Compound, Symmetry, Case, Functional, Remark, Result
orthorhombic Ca2 O4 Pt1, "Cmmm, #65", -, PBEsol, -, softest optical mode frequency at q = 0 (negative if unstable) 117.2 cm-1; ⟨ε∞⟩ 4.380; zero-frequency electronic refractive index (directional average) 2.093
ZnTlAlSe2STe, P1, -, rVV10, -, computed energy gap 0.71 eV
tetragonal B1 Co2 Ni1 Y1, "P4/mmm, #123", lattice fixed to that of YRh2NiB, HISS, doubtful, softest optical mode frequency at q = 0 (negative if unstable) 56.93 cm-1
monoclinic Al1 B2 P4 Sb1, "Pm, #6", lattice fixed to that of GaAlB2P4, r2SCAN, -, softest optical mode frequency at q = 0 (negative if unstable) 66.34 cm-1